{"compound": "Ni₁₀GaB₃", "space_group": "Fm3̄m, #225", "method": "r2SCAN", "Ni 3d electron count per atom (filled states)": 8.8, "normalized first moment of the occupied Ni 3d projected density of states about E_F [eV]": -2.02, "Ga 4s electron count per atom (filled states)": 1.3, "normalized first moment of the occupied Ga 4s projected density of states about E_F [eV]": -7.36, "Ga 4p electron count per atom (filled states)": 2.6, "normalized first moment of the occupied Ga 4p projected density of states about E_F [eV]": -3.92}